Calculated properties

When rhombohedral CrIn3S6 (space group R3) is calculated with r2SCAN, the elastic constant (C11) is 144 GPa, the elastic constant (C12) is 71.2 GPa, the elastic constant (C13) is 56.9 GPa, the elastic constant (C33) is 126 GPa, the elastic constant (C44) is 30.1 GPa and the elastic constant (C14) is 1.6 GPa.

We ran r²SCAN+rVV10 on tetragonal Zn2PI (space group I-42d) and found that its energy above hull is 0.0 meV/atom, its cohesive energy is 2.52 eV/atom, its density is 4.75 g/cm³ and its formation energy with spin-orbit coupling is -0.420 eV/atom.

We ran r²SCAN+U+rVV10 on MgFeBr4 (space group C2/m) and found that its volume is 26.0 Å³ per atom.

We ran r2SCAN on orthorhombic GaRh3 (space group Pmmn) and found that its plasma frequency is 3.27 eV, its rms Fermi velocity is 2.66 ×10⁵ m/s, its resistivity times mean free path is 14.0 ×10⁻¹⁶ Ω m², its lowest plasma frequency is 2.60 eV, its highest plasma frequency is 3.73 eV and its resistivity times mean free path along best axis is 11.3 ×10⁻¹⁶ Ω m².

When tetragonal Cu2LuGdO2S2 (space group P4mm) is calculated with r2SCAN, the Neel temperature is 3.9 K, the mean field temperature is 9.3 K, the Curie Weiss temperature is -9.0 K, the magnon bandwidth is 0.69 meV and the fastest magnon speed is 0.28 km/s.

We ran HSE06 on trippkeite CuAs2O4 and found that its sizes of the largest moments within atomic spheres (Cu) is 0.76 μB and its sizes of the largest moments within atomic spheres (O) is 0.11 μB.

When orthorhombic Zn3Tb (space group Pnma) is calculated with r2SCAN, the colour CIELAB (L*) is 78, the colour CIELAB (a*) is 1, the colour CIELAB (b*) is 0.00 and the colour CIELAB (C*) is 1.

When RbKAgF6 (space group Cm) is calculated with HSE06, the computed least direct gap is 2.14 eV.

When tetragonal GaAg2LaGe (space group P4/nmm) is calculated with r2SCAN, the states at the Fermi level per eV per atom of its element (Ge 4p) is 0.41.

When tetragonal Ru2Sc2Y (space group P4/mbm) is calculated with r2SCAN, the colour CIELAB (L*) is 78, the colour CIELAB (a*) is 0.00, the colour CIELAB (b*) is 0.00 and the colour CIELAB (C*) is 1.

When AgIn(SO4)2 (space group C2/m) is calculated with r²SCAN shifted to the HSE06 gap, the onset of direct absorption at 1 per μm is 5.07 eV, the computed onset above band gap is 0.76 eV, the onset of direct absorption at 10 per μm is 7.38 eV, the direct absorption at 589 nm is 0.00 per μm and the efficiency of an ideal solar cell 0.5 μm thick by direct absorption is 0.0 %.

When orthorhombic Al3Au2PtZrHf2 (space group Amm2) is calculated with r2SCAN, the absorption of a small sphere in water (400 to 700 nm) is 13 μm²/μm³ and the absorption of a small sphere in water (700 to 1350 nm) is 4.8 μm²/μm³.